* Ni2PtSn4 (R-3m), spin-orbit: if heavy: the bands' velocities (r2SCAN, with PBEsol's spin-orbit correction) bare plasma frequency from the r2SCAN functional, after any correction for spin-orbit effects 6.04 eV
* ScHfZrN3 (Imm2), spin-orbit: if heavy: the bands' velocities (r2SCAN, with PBEsol's spin-orbit correction) bare plasma frequency from the r2SCAN functional, after any correction for spin-orbit effects 6.99 eV
* Sc4HfN5 (Immm): the bands' velocities (r2SCAN, with PBEsol's spin-orbit correction) bare plasma frequency from the r2SCAN functional, after any correction for spin-orbit effects 4.48 eV
* Sc4Te4Se (C2/m): the bands' velocities (r2SCAN, with PBEsol's spin-orbit correction) bare plasma frequency from the r2SCAN functional, after any correction for spin-orbit effects 2.75 eV